The reaction N-H* + Ru(acac)3 → N-Ru(acac)2* + Hacac (Ru(acac)3 = tris(acetylacetonato)ruthenium) at a full inhibitor layer of acetic acid (bound by AcOH + NH2* → C2H3O2* + NH3; 4.3 per nm²) on amorphous Si₃N₄ with 4.3×10¹⁴ cm⁻² NH₂ and 4.3×10¹⁴ cm⁻² NH (10 Pa gas pressure, 1.16 nm² cell) was studied in transition-state theory on r²SCAN+rVV10 (remark: not checked against measurements; crowded by its periodic images; from a constrained structure, not a true saddle; its edge-sharing tetrahedra may be unusually reactive; one patch of a glass that a learned potential made; the slab has a lower form; with estimated vibrations), where its activation energy of the reaction from the adsorbed state, from the local Arrhenius slope at 250 °C equals 3.79 eV, its log₁₀ of the Arrhenius prefactor for the surface reaction starting from the adsorbed state, in s⁻¹, at 250 °C equals 11.6 and its log10(k/s⁻¹) from the adsorbed state at 250 °C equals -24.9.
The reaction MoO2(acac)2 → MoO(acac)2* + O* (MoO2(acac)2 = bis(acetylacetonato)dioxomolybdenum) at a full inhibitor layer of acetylacetone (enol) (bound by Hacac → C5H7O2* + ½ H2; 3.3 per nm²) on clean Mo(110) (10 Pa gas pressure, 1.54 nm² cell) was studied in transition-state theory on optB88-vdW//r²SCAN+rVV10 (remark: not checked against measurements; from a constrained structure, not a true saddle; the inhibitors move aside, over an unknown barrier; the top may be a constrained point on the way into the layer; with estimated vibrations), where its activation energy of the reaction from the adsorbed state, from the local Arrhenius slope at 250 °C equals 1.29 eV, its log10(k/s⁻¹) from the adsorbed state at 250 °C equals -0.4, its log10(k_rev/s⁻¹) at 250 °C equals 8.0 and its log10 of the forward rate per site in s⁻¹ at 250 °C, ignoring the reverse reaction equals -5.4.
Within transition-state theory on rev-vdW-DF2//r²SCAN+rVV10, the reaction HfCp(NMe2)3 → C11H22HfN3* + H* (by C-H scission; HfCp(NMe2)3 = (cyclopentadienyl)tris(dimethylamido)hafnium) at a full inhibitor layer of acetylacetone (enol) (bound by Hacac → C5H7O2* + ½ H2; 2.7 per nm²) on bare W(110) (1.48 nm² cell, gas at 10 Pa) (remark: not checked against measurements; with estimated vibrations) is found to have an activation energy of the reaction from the adsorbed state, from the local Arrhenius slope at 250 °C of 2.20 eV, a log10(k/s⁻¹) from the adsorbed state at 250 °C of -13.0 and a log10 of the reactive sticking coefficient at 250 °C of -26.6.
The reaction O-H* + Mo(C6H6)2 → O-Mo(C6H6)(C6H6·H)* at a full inhibitor layer of bis(dimethylamino)dimethylsilane (bound by SiMe2(NMe2)2 + H* → SiC4H12N* + C2H7N; 2.1 per nm²), less one molecule per cell, on amorphous SiO₂ film surface with an areal OH density of 4.1/nm² (10 Pa gas pressure, 1.45 nm² cell) was studied in transition-state theory on rev-vdW-DF2//r²SCAN+rVV10 (remark: not checked against measurements; a spectator ligand has slipped on or left its metal; one patch of a glass that a learned potential made; the reference layer relaxed to a lower form; the slab has a lower form; with estimated vibrations), where its activation energy of the reaction from the adsorbed state, from the local Arrhenius slope at 250 °C equals 1.86 eV, its log10(k/s⁻¹) from the adsorbed state at 250 °C equals -5.9 and its log10(k_rev/s⁻¹) at 250 °C equals -0.7.